With r2SCAN+U, we obtain for La2ZnNiO6 [R-3] a strain at the best match to sapphire(0001) that keeps its symmetry of 10.2 %, a smallest cell that fits sapphire(0001) within 2% of 190 Å², a strain at the best simple match to Co(0001) that keeps its symmetry of 10.2 % and a strain at the best simple match to sapphire(0001) of 10.2 %.